When a Nb-for-In substitution (NbIn) in indium aluminum arsenide (InAl3As4) (No. 215) (atomically ordered alloy) is calculated with G0W0 from r2SCAN + r2SCAN relaxation energies (remark: less sure for a partly filled d or f shell; a charge may not be stable; not converged with the cell's size; not checked against measurements), the transition level above valence band (+2/+1) is 0.40 eV.

When an O–Sn defect pair (O_i–Sn_Si) in alpha-quartz SiO2 (No. 154) (minimum-energy configuration at every charge state) is calculated with hybrid DFT (HSE06) (remark: not checked against measurements), the transition level above valence band (+2/+1) is 0.62 eV, the pressure coefficient of the transition level's height above the valence band (+2/+1) is 21 meV/GPa and the pressure coefficient of the transition level's depth below the conduction band (+2/+1) is 84 meV/GPa.

When a Re atom occupying a Sn lattice site in alpha-tin monoxide is calculated with DD-RSH-CAM (remark: an unsure finite-size correction; spin-orbit coupling matters here, and is left out; less sure for a partly filled d or f shell; the host's gap may be too wide; this method missed its lab check), the transition level above valence band (+1/0) is 0.27 eV.

We ran G0W0 from r2SCAN + r2SCAN relaxation energies on a W-for-C substitution (WC) in Si2CN4 (No. 41) (remark: spin-orbit coupling matters here, and is left out; less sure for a partly filled d or f shell; a charge may not be stable; an unsure finite-size correction; the carriers may be the host's own; the host's gap may be too narrow; not converged with the cell's size; not checked against measurements) and found that its transition level above valence band (-3/-4) is 6.30 eV.

We ran DD-RSH-CAM + a hydrogenic model with r2SCAN's band mass on an I-for-S substitution (IS) in zinc-blende CdS (No. 216) (remark: this method missed its lab check) and found that its transition level above valence band (+1/0) is 2.65 eV and its transition level below conduction band (+1/0) is 0.03 eV. In the lab, CdS (P63mc) shows a defect level below the conduction band of 0.03 eV (for I, donor, on S site) and a defect level below the conduction band of 0.03 eV (for I, donor, S site).

We ran DFT (r2SCAN) on a P-site vacancy (VP) in zinc-blende GaP (overall spin moment 0 μB when the defect charge is -1, 1 μB when it is -2) (remark: one charge is never the lowest (negative U); this method missed its lab check) and found that its transition level above valence band (-1/-2) is 1.74 eV and its transition level below conduction band (-1/-2) is 0.11 eV.

We ran r2SCAN with HSE06 band edges on Br on As's site in Al8SbAs7 (F-43m) (an ordered alloy, on the 24g site with 4 Al neighbours at a mean 2.47 Å) and found that its transition level above valence band (+2/0) is 1.17 eV and its transition level below conduction band (+2/0) is 0.49 eV.

When CH on S's site in free-standing monolayer GaS is calculated with r2SCAN+rVV10 + SOC (remark: such values missed their lab check), the transition level above valence band (+1/0) is 0.13 eV, the transition level below conduction band (+1/0) is 2.67 eV, the transition level relative to the vacuum level (+1/0) is -6.36 eV, the transition level above valence band (0/-1) is 0.68 eV, the transition level below conduction band (0/-1) is 2.12 eV and the transition level relative to the vacuum level (0/-1) is -5.81 eV.

When a W-for-Mg substitution (WMg) in magnesium zinc selenide (MgZnSe2) (No. 115) (atomically ordered alloy) is calculated with DD-RSH-CAM (remark: spin-orbit coupling matters here, and is left out; less sure for a partly filled d or f shell), the transition level above valence band (+2/+1) is 1.73 eV, the transition level below conduction band (+2/+1) is 2.02 eV, the transition level above valence band (+1/0) is 2.50 eV, the transition level below conduction band (+1/0) is 1.25 eV, the transition level above valence band (0/-1) is 3.48 eV and the transition level below conduction band (0/-1) is 0.28 eV.

We ran r2SCAN with HSE06 band edges + a hydrogenic model with r2SCAN's band mass on a Se-for-P substitution (SeP) in zinc-blende BP (remark: this method missed its lab check) and found that its transition level above valence band (+1/0) is 1.91 eV and its transition level below conduction band (+1/0) is 0.06 eV.

When Al on Ga's site next to interstitial O in InGaZnO4 (P2/m) (with its cations ordered, net spin 1 μB at charge +1 and 0 μB at charge 0) is calculated with hybrid DFT (HSE06), the transition level above valence band (+1/0) is 0.74 eV and the transition level below conduction band (+1/0) is 2.28 eV.

When an O–vacancy defect pair (O_i–V_Ge) in Ge-I (overall spin moment 0 μB when the defect charge is 0, 1 μB when it is -1) is calculated with DD-r2SCAN, the transition level above valence band (0/-1) is 0.25 eV and the transition level below conduction band (0/-1) is 0.46 eV.

We ran r2SCAN+rVV10 with HSE06 band edges on a Co-for-Cd substitution (CoCd) in magnesium cadmium telluride (Mg3CdTe4) (No. 215) (atomically ordered alloy) (remark: spin-orbit coupling matters here, and is left out; less sure for a partly filled d or f shell; the host's gap may be too narrow; this method missed its lab check) and found that its transition level above valence band (0/-1) is 2.18 eV and its transition level below conduction band (0/-1) is 0.57 eV.

We ran G0W0 from r2SCAN + r2SCAN relaxation energies on a Re-for-Ga substitution (ReGa) in α-Ga2O3 (No. 167) (remark: spin-orbit coupling matters here, and is left out; less sure for a partly filled d or f shell; an unsure finite-size correction; the host's gap may be too narrow; not converged with the cell's size; not checked against measurements) and found that its transition level above valence band (+4/+3) is 1.48 eV.

We ran DD-r2SCAN on Cr on Ti's site in rutile TiO2 (P42/mnm) (net spin 2 μB at charge 0 and 3 μB at charge -1) (remark: depends on the cell's size) and found that its transition level above valence band (0/-1) is 0.99 eV and its transition level below conduction band (0/-1) is 2.48 eV.

We ran DFT (r2SCAN) on a Hf–F defect pair (HfAl–FO) in sapphire (Al2O3) (minimum-energy configuration at every charge state) (remark: its two charges lie on unlike sites or axes; not checked against measurements) and found that its transition level above valence band (0/-1) is 5.80 eV, its pressure coefficient of the transition level's height above the valence band (0/-1) is -18 meV/GPa and its pressure coefficient of the transition level's depth below the conduction band (0/-1) is 68 meV/GPa.

We ran G0W0 from r2SCAN + r2SCAN relaxation energies on an Ir-for-Ga substitution (IrGa) in CuAu-I AlGaAs2 (atomically ordered alloy) (remark: spin-orbit coupling matters here, and is left out; less sure for a partly filled d or f shell; a charge may not be stable; not converged with the cell's size; not checked against measurements) and found that its transition level above valence band (+2/+1) is 0.30 eV.

When a Pd interstitial (Pd_i) in indium aluminum phosphide (InAl3P4) (No. 215) (atomically ordered alloy) is calculated with r2SCAN with HSE06 band edges (remark: a lower state may be missing; less sure for a partly filled d or f shell; the host's gap may be too narrow), the transition level above valence band (+1/0) is 0.29 eV and the transition level below conduction band (+1/0) is 2.11 eV.

We ran DD-r2SCAN on a Sc–F defect pair (ScSi–FC) in 4H-SiC (minimum-energy configuration at every charge state) (remark: not checked against measurements) and found that its transition level above valence band (+2/+1) is 1.51 eV, its pressure coefficient of the transition level's height above the valence band (+2/+1) is 2 meV/GPa and its pressure coefficient of the transition level's depth below the conduction band (+2/+1) is 1 meV/GPa.

We ran hybrid DFT (HSE06) on a Mn interstitial (Mn_i) in zinc-blende AlAs (remark: a lower state may be missing; less sure for a partly filled d or f shell; this method missed its lab check) and found that its transition level above valence band (+2/+1) is 1.45 eV, its transition level below conduction band (+2/+1) is 0.64 eV, its transition level above valence band (+1/0) is 1.95 eV and its transition level below conduction band (+1/0) is 0.14 eV.

When C on an inner site of N in free-standing monolayer MoSi2N4 is calculated with rev-vdW-DF2 (remark: a shallow level, mostly set by the cell's size; depends on the cell's size; such values missed their lab check), the transition level above valence band (0/-1) is 0.41 eV, the transition level below conduction band (0/-1) is 1.35 eV and the transition level relative to the vacuum level (0/-1) is -5.17 eV.

When Bi on Al's site in rhombohedral LaAlO3 (net spin 0 μB at charge +2 and 1 μB at charge +1) is calculated with DFT (r2SCAN) (remark: one charge is never the lowest (negative U); this method missed its lab check), the transition level above valence band (+2/+1) is 2.28 eV and the transition level below conduction band (+2/+1) is 2.11 eV.

When an Os-for-Ti substitution (OsTi) in tetragonal TiSrO3 (No. 140) (overall spin moment 2 μB when the defect charge is +2, 3 μB when it is +1) is calculated with DD-r2SCAN (remark: depends on the cell's size; may include a distortion of the host itself), the transition level above valence band (+2/+1) is 1.39 eV and the transition level below conduction band (+2/+1) is 2.36 eV.

We ran hybrid DFT (HSE06) on Si on Hf's site next to Si on Hf's site in HfSiO4 (I41/amd) (in its lowest form at each charge) (remark: not checked against measurements) and found that its transition level above valence band (+1/0) is 1.02 eV, its pressure coefficient of the transition level's height above the valence band (+1/0) is -128 meV/GPa and its pressure coefficient of the transition level's depth below the conduction band (+1/0) is 152 meV/GPa.